Compound  Symmetry  System  Method  Remark  Result
Mn1 O8 Pb1 Sb2  Cmmm  -  GGA-PBEsol  -  density of states within about 0.4 eV of the Fermi level 0.178 states/eV per atom; spin polarisation near the Fermi level 16.01 %; shear modulus (Hill average) 61.02 GPa; Young's modulus (Hill average) 159.2 GPa; largest spin moment on one atom 3.075 μB; Poisson's ratio (Hill average) 0.304
NiAgCu12Ge2  Imm2  -3.6% biaxial strain in the (001) plane  N12  -  density of states within about 0.4 eV of the Fermi level 0.319 states/eV per atom
As6 B1 Ga2 Sb3  P3m1  -  rev-vdW-DF2  -  density of states within about 0.4 eV of the Fermi level 0.301 states/eV per atom
Co2 Cu1 Ir2 Ru2  Pm  on the lattice of Co2Ni2CuRu2  HSE12  -  density of states within about 0.4 eV of the Fermi level 0.418 states/eV per atom; spin polarisation near the Fermi level 0.76 %; largest spin moment on one atom 2.322 μB
B2 Ba2 Co1 O6  R-3m  +3.6% biaxial strain in the (0001) plane  r²SCAN  doubtful: the average over energy may be far from the value at the Fermi level itself, and can even change the other way  density of states within about 0.4 eV of the Fermi level 0.250 states/eV per atom
Al1 C3 Hf4  P63/mmc  -  LDA  -  density of states within about 0.4 eV of the Fermi level 0.230 states/eV per atom
Ti3VAl2N2  P-3m1  P-3m1 order with 17% unlike pairs  GGA-PBEsol  -  density of states within about 0.4 eV of the Fermi level 0.496 states/eV per atom; energy relative to the P3m1 order 0.108 meV/atom
B4 U1 W1  Cmmm  +3% biaxial strain in the (001) plane  GGA-PBEsol  -  density of states within about 0.4 eV of the Fermi level 0.899 states/eV per atom; spin polarisation near the Fermi level 5.85 %; energy relative to the unstrained cell 23.12 meV/atom; mean in-plane stress, positive in tension 10.77 GPa